ScCp3 adsorbed on Al/Sc-terminated Al3Sc(111) precovered with 10.3 Sc per nm², 2.03 nm² cell / rev-vdW-DF2 (remark: this method missed its lab check on clean surfaces; an adsorbed state may be short-lived; it may split as it lands) / adsorption energy (negative values indicate binding) -4.06 eV
Zr-doped layered hexagonal Al0.75Sc0.25N with charge-compensating cation vacancies (Zr on 6.25%, vacancies on 2.08% of cation sites), layers held flat, Al32Sc12Zr3N48 SQS supercell, one configuration, coherent with wurtzite (0001) at -2% biaxial strain / r2SCAN+rVV10 (remark: not checked against measurements) / a-axis lattice parameter 3.210 Å / c 4.625 Å
the aqueous conversion of [Ag(C3H3O4)(H2O)3] (tetrahedral, singlet, ligand bound by 1 carboxyl O, protonated at carboxyl O) to [Ag(C3H3O4)(H2O)2] (T-shaped, singlet, ligand bound by 1 carboxyl O, protonated at carboxyl O), balanced by liquid water; ligand, in any protonation state: malonate / ωB97M-V/SMD//B3LYP-D4 with 12 explicit outer waters and a learned potential's vibrations (remark: not checked against measurements; unsure by about 10 kJ/mol) / ΔG⦵ at 25 °C 17.0 kJ/mol
O vacancy with added F near the amorphous ZrO2/amorphous Al2O3 interface, depth in a-Al2O3 = 1.9 Å, relative to interface 1 / hybrid DFT (HSE06) (remark: one site in one model; a lower structure may be missing; not checked against measurements) / Eb (positive if bound) vs. interstitial F 5.5 Å into amorphous Al2O3, EF at the valence band maximum of amorphous ZrO2 0.83 eV / binding energy (positive if bound) relative to interstitial F 5.5 Å into the amorphous Al2O3, Fermi level at mid-gap of amorphous ZrO2 0.83 eV
zinc-blende Si0.5Ge0.5, iridium substitutional on silicon (IrSi), alloy with ordered site occupancy, spin-only moment 0 μ_B at charge state +1, 1 μ_B at charge state 0 / DD-r2SCAN / (+1/0) thermodynamic transition level above the valence band edge 0.51 eV / (+1/0) thermodynamic transition level below the conduction band edge 0.59 eV
NH2/H-terminated AlN(10-10) (one NH2 on each top-layer Al, one H on each top-layer N), surface N atom (bonded to 2 H and Al, and to Mo of the adsorbate; 0.1 Å above the adsorbate-free surface's top heavy atom) beside intact adsorbed MoO2Cl2, adsorbate coverage of 1.08 per nm² / PBEsol ΔSCF on r2SCAN+rVV10 geometries (remark: its lab check passed, but had no case like this) / BE(N 1s) relative to E_vac of the surface prior to adsorption (single-line experimental calibration) 402.17 eV / N 1s core-level shift with respect to the substrate line 1.23 eV
TaAl3 (I4/mmm), D0₂₂ lattice compressed along [100] under uniaxial stress, transverse and shear stresses relaxed / DFT (r2SCAN) / relative volume change at 11% compressive strain -3.7 % / relative volume change at 11.6% compressive strain -3.6 % / relative volume change at 12% compressive strain -3.5 % / relative volume change at 12.5% compressive strain -3.4 % / relative volume change at 13% compressive strain -3.2 % / relative volume change at 14% compressive strain -2.2 %
HfZrO4 (Pc), C on O's site, on the O site with 1 Hf + 2 Zr neighbours at a mean 2.11 Å, net spin 1 μB at charge +1 and 0 μB at charge 0, in a metastable form at charge +1 / HISS (remark: one charge is never the lowest (negative U); the host also self-traps holes; such values missed their lab check) / luminescence band width at 0 K for capture of a hole by the defect with charge 0 0.55 eV
β-Ga2O3 (C2/m), iron–silicon complex (FeGa–SiGa), charge +1, spin 5/2, on the Ga site with 4 O at a mean 1.84 Å and the Ga site with 6 O at a mean 2.00 Å, about Cs symmetry, nucleus: Fe with 6 O at 1.95 to 2.12 Å, part of the defect and with the most spin / PBEsol on HSE06 geometries / site spin magnetisation (Voronoi-cell integration) 4.060 electrons
monoclinic HfO2 (P21/c), silicon–zirconium complex (SiHf–ZrHf), charge +1, spin 1/2, about C1 symmetry, nucleus: Zr with 7 O at 2.01 to 2.52 Å, part of the defect, 4.1 Å from the atom with the most spin / r2SCAN on HSE06 geometries (remark: the isotropic part lacks core polarization; in a test radical the isotropic part was over 25% off the all-electron value) / ⁹¹Zr dipolar hyperfine term T (A∥ = a_iso + 2T) -0.63 MHz
interstitial O atom in the vicinity of the a-HfO2/a-In3GaZn2O8 interface, amorphous In3GaZn2O8 layer, 5.4 Å away from interface 2, bonded to 2 oxygen when the charge is +2, and to 2 indium and 1 zinc when it is -2, Fermi level at the top of the valence band of amorphous In3GaZn2O8, with respect to O2 molecules / DFT (r2SCAN) (remark: one site in one model; not checked against measurements) / defect formation energy E_f for q = 0 1.00 eV
MoBr4 on Si-precovered (17.7 nm⁻²), Si-terminated Mo3Si(110), surface cell area 1.35 nm² / RPBE//rev-vdW-DF2 (remark: the same calculation in rev-vdW-DF2 missed its lab check on clean surfaces; the surface itself rearranges; it may split as it lands; the search may have missed a lower arrangement of the layer) / adsorption energy penalty vs. the clean surface (positive = weaker binding) 0.72 eV
F atom adsorbed on Ir(211) at a F precoverage of 12.8 nm⁻², surface cell area 1.09 nm² / rev-vdW-DF2 (remark: this method missed its lab check on clean surfaces) / adsorption energy (negative values indicate binding) -3.45 eV / adsorption energy penalty vs. the clean surface (positive = weaker binding) 0.81 eV
(112)[1-10] symmetric tilt grain boundary in C11b WSi2, T = 0 K, tension ⊥ GB, fixed transverse cell, 42-site bicrystal, min. width 4.5 Å, GB–GB distance 14 Å, E_cut = 450 eV / DFT (PBEsol) (remark: not checked against measurements; usually a few % past an instability) / ideal tensile strength (maximum normal stress) 27.3 GPa
(110) face of AlAs, otherwise bare, reaction H* + H* → H2(g) (recombinative desorption) at two bonded surface atoms (Al-H and As-H), 1.36 nm² supercell / HSE06-D3(BJ)//r2SCAN+rVV10 (remark: not checked against measurements) / E(separated products) − E(initial state) 0.29 eV / energy change to the adsorbed products, before desorption 0.14 eV / energy required to desorb the gaseous product 0.15 eV
the gas-phase abstraction SiH(CH3)3 + CH3 → Si(CH3)3 + CH4 / transition-state theory with Eckart tunneling on PW6B95-D3(BJ)//ωB97X-D3(BJ) / log10 of the bimolecular rate constant in cm³/(molecule·s) at 100 °C (high-pressure limit) -15.9 / log10 of the bimolecular rate constant in cm³/(molecule·s) at 200 °C (high-pressure limit) -15.2 / log10 of the bimolecular rate constant in cm³/(molecule·s) at 300 °C (high-pressure limit) -14.7 / log10 of the bimolecular rate constant in cm³/(molecule·s) at 400 °C (high-pressure limit) -14.4
4-atom Mg cluster on α-cristobalite SiO2(101) at 4.9 F nm⁻², not reacted with the substrate / DFT (PBEsol) (remark: the same calculation in r2SCAN+rVV10 missed its lab check; the flat form may be barely stable, or a saddle; the flat form isn't level) / energy of the heaped or upright form relative to the flat-lying form -0.82 eV
Ru(0001), with a full layer of H in fcc hollows, F atom (bonded to C; one of 3 alike) of intact adsorbed CF3, coverage 0.99 per nm² / r2SCAN on r2SCAN+rVV10 geometries (remark: at best metastable, as a reacted form is lower) / initial-state Bader charge of F (no core hole) -0.68 e / F Bader charge (core-hole state, incl. hole charge) 0.03 e / increase in the adsorbate's Bader electron population with the core hole (an overestimate of the charge transfer) 0.43
reaction 3 Ni(s) + O3(g) → 3 NiO(s) / optB88-vdW//rev-vdW-DF2 (remark: not checked against measurements) / electronic energy of reaction -6.46 eV / reaction free energy ΔG(T = 200 °C, pi = 1 bar for each gas) -5.53 eV / reaction free energy ΔG(T = 300 °C, pi = 1 bar for each gas) -5.34 eV / reaction free energy ΔG(T = 400 °C, pi = 1 bar for each gas) -5.16 eV
β-Si3N4(0001) with surface densities of 6.0 NH2/nm² and 6.0 NH/nm², etch step (*N)2Si(OH)2 + H3PO4(g) → (*N)Si(OH)2(OPO(OH)2)···*NH (H3PO4 adding across the Si-N back bond; once the site has reacted with 1 H2O; the site also has a dative bond to *NH2), 1.50 nm² surface cell / r2SCAN+rVV10 / new silicon–oxygen bond length in the product 1.91 Å / new nitrogen–hydrogen bond length in the product 1.04 Å
amorphous indium zinc oxide with an atomic In:Zn ratio of 2:1, O atom (bonded to 3 In at 2.07 to 2.16 Å), quenched sample no. 7, free of defects / LAK on r2SCAN geometries (remark: such values missed their lab check; a learned potential made the glass) / nuclear quadrupole coupling constant C_Q of ¹⁷O 3.17 MHz
reaction WO2Cl2(g) + 2 H2(g) + 2/3 NH3(g) → W(s) + 1/3 N2(g) + 2 HCl(g) + 2 H2O(g) / ωB97M(2) with measured sublimation enthalpies (remark: the same calculation in ωB97M-V missed its lab check) / ΔH_rxn(298 K) 1.12 eV
amorphous gallium zinc oxide with an atomic Ga:Zn ratio of 5:1, O atom (bonded to 2 Ga and 1 Zn; 2.27 Å from the defect) at interstitial H (charge -1; as a hydroxyl; nearest metals Ga at 2.4 Å, Ga at 2.6 Å, Zn at 2.7 Å, Ga at 3.0 Å and Ga at 3.2 Å) / LAK on r2SCAN geometries (remark: such values missed their lab check; a learned potential made the glass; metals trap two of the electrons; includes a lasting rearrangement of the glass) / nuclear quadrupole coupling constant C_Q of ¹⁷O 5.35 MHz
amorphous In-Zn oxide (In:Zn = 1:5), In atom (bonded to 6 O; 3.59 Å from the defect) at an O vacancy holding two H (charge +2; as one H on metal and a hydroxyl; the missing O was bonded to 4 Zn; nearest metals Zn at 1.7 Å, Zn at 2.0 Å, Zn at 2.2 Å, Zn at 2.6 Å and In at 3.1 Å) / HSE06 on r2SCAN geometries (remark: such values missed their lab check, which had only other elements; a learned potential made the glass; includes a lasting rearrangement of the glass; the sign means little, as η is near 1) / C_Q(¹¹⁵In) 92 MHz